DFT results

| crystal | space group | system | functional | remark | result |
|---|---|---|---|---|---|
| As4BGa2In | #160 | -2.4% (0001) biaxial strain, out-of-plane dimension fixed | DFT-PBEsol | - | density of states within about 0.2 eV of the Fermi level 0.039 states/eV per atom; energy relative to the unstrained cell 13.65 meV/atom; mean in-plane stress, positive in tension -4.434 GPa |
| ReRh2 | #63 | +1% equibiaxial strain in (010) | DFT-PBEsol | - | density of states within about 0.2 eV of the Fermi level 0.647 states/eV per atom; energy relative to the unstrained cell 5.785 meV/atom; mean in-plane stress, positive in tension 6.567 GPa |
| N3Sc2Ti | #71 | - | DFT-PBEsol | - | density of states within about 0.2 eV of the Fermi level 0.227 states/eV per atom; Drude plasma energy (mean over directions) 5.072 eV; resistivity times mean free path, ρλ (mean over directions) 13.05 10⁻¹⁶ Ω m² |
| C4CrSi2Ti | #156 | - | BLYP | - | density of states within about 0.2 eV of the Fermi level 0.234 states/eV per atom; spin polarisation near the Fermi level 18.00 %; largest spin moment on one atom 1.946 μB |
| CuSiSr | #187 | cell parameters taken from SrGaSi | DFT-r2SCAN | - | density of states within about 0.2 eV of the Fermi level 0.580 states/eV per atom; mean Fermi velocity 5.103 10⁵ m/s; Drude plasma energy (mean over directions) 4.733 eV; Drude plasma energy (in the basal plane) 5.638 eV; Drude plasma energy (along c) 1.900 eV; resistivity times mean free path, ρλ (mean over directions) 14.97 10⁻¹⁶ Ω m² |
| Se2SnTe2W | #156 | - | LDA+SOC | - | density of states within about 0.2 eV of the Fermi level 0.307 states/eV per atom |
| Cl6Na2Ru | #148 | cell parameters taken from Na2RuBr6 | OFR2 | - | density of states within about 0.2 eV of the Fermi level 0.782 states/eV per atom; spin polarisation near the Fermi level -100 %; largest spin moment on one atom 1.459 μB |
| CTiY | #129 | - | r2SCAN+SOC | - | density of states within about 0.2 eV of the Fermi level 0.711 states/eV per atom |
| Au4Nb | #87 | ε_[001] = -2.4%, uniaxial | DFT-r2SCAN | - | density of states within about 0.2 eV of the Fermi level 0.941 states/eV per atom; energy relative to the unstrained cell 2.242 meV/atom; uniaxial stress, positive in tension -1.240 GPa |
| C5NbSi3Ta | #156 | under 4.5 GPa pressure | DFT-r2SCAN | doubtful: the average over energy may be far from the value at the Fermi level itself, and can even change the other way | density of states within about 0.2 eV of the Fermi level 0.315 states/eV per atom |
| Br2I4MoRb2 | #139 | - | DFT-r2SCAN | - | density of states within about 0.2 eV of the Fermi level 0.494 states/eV per atom; spin polarisation near the Fermi level 99.27 %; largest spin moment on one atom 1.714 μB |
| AuTa | #129 | ε_[100] = -1.2%, uniaxial | MN12-L | - | density of states within about 0.2 eV of the Fermi level 0.746 states/eV per atom; mean Fermi velocity 5.310 10⁵ m/s |
| La2NScSn | #123 | cell parameters taken from La2YSnN | DFT-PBEsol | - | density of states within about 0.2 eV of the Fermi level 0.916 states/eV per atom; Drude plasma energy (mean over directions) 3.583 eV; Drude plasma energy (in the basal plane) 3.551 eV; Drude plasma energy (along c) 3.645 eV; resistivity times mean free path, ρλ (mean over directions) 14.78 10⁻¹⁶ Ω m²; resistivity times mean free path, ρλ (in the basal plane) 15.54 10⁻¹⁶ Ω m² |
| HfPtRh2 | #123 | cell parameters taken from HfRh2Ni | PBEsol+SOC | - | density of states within about 0.2 eV of the Fermi level 0.554 states/eV per atom |
| AgCa2Mg | #38 | - | PBEsol+SOC | - | density of states within about 0.2 eV of the Fermi level 0.722 states/eV per atom |
| AgIn4Ni | #123 | - | LAK | - | density of states within about 0.2 eV of the Fermi level 0.338 states/eV per atom |
| AsZr2 | #139 | ε_[001] = -1%, uniaxial | DFT-HSE06 | - | density of states within about 0.2 eV of the Fermi level 0.498 states/eV per atom; energy relative to the unstrained cell 1.562 meV/atom; uniaxial stress, positive in tension -2.375 GPa |
| CoFeGe2Sc | #119 | -1.5% equibiaxial strain in (001) | DFT-r2SCAN | - | density of states within about 0.2 eV of the Fermi level 0.573 states/eV per atom; energy relative to the unstrained cell 5.535 meV/atom; mean in-plane stress, positive in tension -3.914 GPa |
| Sc4AsSb2Bi | P2/m | -3.6% biaxial strain in the (001) plane, other dimensions held | DFT-r2SCAN | - | density of states within about 0.2 eV of the Fermi level 0.155 states/eV per atom; energy relative to the unstrained cell 35.36 meV/atom; mean in-plane stress, positive in tension -6.904 GPa |
| LaPd2Al3 | P6/mmm | - | DFT-PBEsol | - | density of states within about 0.2 eV of the Fermi level 0.471 states/eV per atom; Drude plasma energy (mean over directions) 5.384 eV; Drude plasma energy (in the basal plane) 5.501 eV; Drude plasma energy (along c) 5.141 eV; resistivity times mean free path, ρλ (mean over directions) 11.81 10⁻¹⁶ Ω m²; resistivity times mean free path, ρλ (in the basal plane) 10.72 10⁻¹⁶ Ω m² |
| BeCu4S4Te | R3m | - | DFT-HSE06 | - | density of states within about 0.2 eV of the Fermi level 0.441 states/eV per atom |
| As2B3P2Sb | #156 | - | GFN1-xTB (tight binding) | - | density of states within about 0.2 eV of the Fermi level 0.161 states/eV per atom; shear modulus (Hill average) 70.30 GPa; Young's modulus (Hill average) 179.3 GPa; elastic constant C11 272.1 GPa; elastic constant C12 111.3 GPa; elastic constant C13 30.06 GPa |
| SiSnZn5 | #123 | - | DFT-HSE06 | - | density of states within about 0.2 eV of the Fermi level 0.254 states/eV per atom |
| TiMoSiGe | Pmm2 | - | DFT-PBEsol | - | density of states within about 0.2 eV of the Fermi level 0.476 states/eV per atom; shear modulus (Hill average) 86.72 GPa; Young's modulus (Hill average) 221.7 GPa; Poisson's ratio (Hill average) 0.278; longitudinal speed of sound in a polycrystal 6.469 km/s; transverse speed of sound in a polycrystal 3.586 km/s |